DFT results

At the DFT-PBEsol level, the neutral V_Nb defect (site 1 of 2) in potassium tantalum niobium oxide K3TaNb2O9 (P4mm) (30-atom simulation cell, with respect to the elemental phases) (remark: doubtful: it includes the strain energy of another functional's geometry) shows an E_form of 16.8 eV.
At the DFT (r2SCAN) level, the neutral Na_Au defect in C15 Au2Na (24-atom simulation cell, Na-rich chemical potentials) shows an E_form of -0.2 eV.